First-principles data

AlCd2LiSe4 in I-4, tetragonal
functional: DFT (PBEsol)
ε(0): 9.2

Ru2ScZr in Fm-3m, cubic
functional: DFT (PBEsol)
volume: 16.3 Å³ per atom

PdS2Ta in R-3m, rhombohedral, with the lattice vectors of VPdS2
functional: DFT (r2SCAN)
basal-plane ρλ: 16.25 10⁻¹⁶ Ω m²
ρλ figure of merit for c-axis transport: 45.41 10⁻¹⁶ Ω m²

lithium hafnium chloride in R-3, rhombohedral, -2% [11-20] uniaxial strain
functional: PET-OMat-S+D3(BJ) (machine-learned potential)
volume: 21.8 Å³ per atom

Ge2Ru3Ta in P4/mmm, tetragonal, -0.8% [001] uniaxial strain
functional: DFT (PBEsol)
lattice parameter a: 3.001 Å
unit-cell edge length c: 9.377 Å
theoretical density: 12.37 g cm⁻³
average nearest-neighbor distance: 2.601 Å
minimum first-shell distance around Ge: 2.564 Å
distance from germanium to the furthest atom in its first coordination sphere: 2.607 Å

ordered Hf0.5Zr0.5Re2 in F-43m, cubic
functional: DFT (PBEsol)
frequency of the lowest Γ-point optical mode (negative values denote imaginary frequencies): 115.4 cm-1

Cs2H2S in C2/c, monoclinic
functional: GW (G0W0@r2SCAN)
theoretical band-gap energy: 4.59 eV

ordered Mg0.2Hg0.8Te in R3m, rhombohedral
functional: DFT (r2SCAN)
volume: 35.2 Å³ per atom